Q: What does HSE06 give for NiPdIn2 (space group Pmmm) (Pmmm order)?
A: The density of states within about 0.4 eV of the Fermi level is 0.298 states/eV per atom.